DFT results

r2SCAN with semicore states gives an O atom (bonded to 1 In, 1 Ga and 1 Zn at 1.83 to 2.11 Å) in a-InGaZnO (In:Ga:Zn = 1:4:1) (sample 1, generated by quenching, no defect introduced) (remark: such values missed their lab check; a learned potential made the glass) a quadrupole coupling C_Q of ¹⁷O of 5.18 MHz.